Q: What does DFT-PBEsol give for CoPt$_4$Ni$_2$Cu (P4mm, tetragonal)?
A: The v$_t$ (polycrystal) is 2.516 km s⁻¹ and the θ$_D$ from elastic constants is 356.8 K.

Task: estimate the MACE-MPA-0 (machine-learned potential) result for NbCoNi (Cmcm, orthorhombic).
Answer: atomic volume 13.2 Å³/atom

Task: estimate the PET-OMat-S (machine-learned potential) result for TaMoIr$_2$Co$_4$ (Cmmm, orthorhombic) (+0.75% uniaxial strain along [001]).
Answer: strain energy per atom 0.562 meV atom⁻¹ and uniaxial tensile stress (negative in compression) 1.866 GPa

Q: What does DFT-r2SCAN give for SrVF$_6$ (Fm$\bar{3}$m, cubic) (on the lattice of SrMoF6)?
A: The magnetization M is 0.12 Bohr magnetons per atom.

Q: What does HISS give for Nb$_{10}$Pb$_7$ (P$\bar{3}$1m, trigonal) (-2.4% biaxial strain in the (0001) plane)?
A: The calculated VBM–CBM gap is 0.00 eV.

Q: What does DFT-HSE06 give for Cr$_2$N (P4$_2$/mnm, tetragonal)?
A: The average DOS within approximately ±0.2 eV of the Fermi level is 0.696 states/eV per atom.

Q: What does SCAN give for antifluorite K$_2$OsBr$_6$ (+2% uniaxial strain along [111])?
A: The magnetization M is 0.22 Bohr magnetons per atom.

Task: estimate the DFT-HSE06 result for ordered Ag$_2$HgSi$_{0.5}$Ge$_{0.5}$Se$_2$Te$_2$ (C2, monoclinic).
Answer: conduction-band effective mass 0.10 mₑ